Computed values

## FeMnAl2 (space group P4/mmm), Ru substituting for Fe, 1 in 8
r2SCAN meta-GGA results
remark: doubtful: the cells may be in different spin or electronic states, so their differences needn't come from the stated change
lattice constant a: 2.939 Å
lattice parameter c: 6.011 Å
average distance from the dopant site to its 8 nearest neighbors: 2.543 Å
relative change in volume per atom: 4.292 %

## Be₂Hf (112̄0) (space group P6/mmm), 5.7 Å film
MACE-MPA-0 (machine-learned potential) results
surface energy σ: 2.14 J m⁻²

## Ni₅Al₃ (100) (space group Pbam), 12.4 Å film
BLYP results
work function φ: 3.79 eV

## W₄RuIr₃ (space group Fmm2)
r2SCAN meta-GGA results
ΔE_f: -0.20 eV/atom

## BaCuCoF₆ (100) (space group C2), 11.2 Å film
r2SCAN meta-GGA results
maximum site-projected spin moment: 2.812 μB

## Ca₂Au₄AgGa₃ (space group P4̄m2), point defect Al_Ga (8-fold site), 16.7% Al
N12 results
N(E) within ~0.4 eV of E_F: 0.430 states/eV per atom

## Hf3TaRu4 (space group P4/mmm)
DFT (PBEsol) results
N(E) within ~0.4 eV of E_F: 0.602 states/eV per atom

## TaSi₂ (space group P3₁12), vanadium dopant on a Ta site, 1 in 9
r2SCAN meta-GGA results
energy of substitution: 0.18 eV

## IrCo₆Ni₅ (space group Cmmm)
r2SCAN meta-GGA results
lattice constant a: 3.564 Å
b: 10.28 Å
lattice parameter c: 7.234 Å

## CaMgPt₂Al (100) (space group I4̄m2), 10.2 Å film
HSE06 hybrid DFT results
remark: doubtful
N(E) within ~0.2 eV of E_F: 0.346 states/eV per atom

## FeCoSi (101̄0) (space group P6̄2m), 5.1 Å film
DFT (PBEsol) results
N(E) within ~0.2 eV of E_F: 1.266 states/eV per atom
electron spin polarization in an energy window around E_F: -64.39 %
maximum site-projected spin moment: 2.330 μB

## ordered Cd₀.₇₅Zn₀.₂₅S₀.₂₅Te₀.₇₅ (112̄0) (space group R3m), 6.6 Å film
DFT-LDA results
electron affinity: 4.01 eV

## ScHfIr₂ (space group I4/mmm)
PET-OMAD-S (machine-learned potential) results
bulk modulus B_0: 187 GPa

## RbCaCl₃ (112̄0) (space group R3c), 7.5 Å film
BEEF-vdW results
theoretical E_gap: 4.64 eV

## InGa₅AlSb₇ (space group Cm), point defect v_Sb (q = 0) (site 7 of 7), 42-atom cell, from the pure elements
DFT-LDA results
remark: doubtful: it includes the strain energy of another functional's geometry
E_f: 3.16 eV

## Sc₃HfTiN₄ (space group C2/m)
DFT (PBEsol) results
V/N: 12.1 Å^3/atom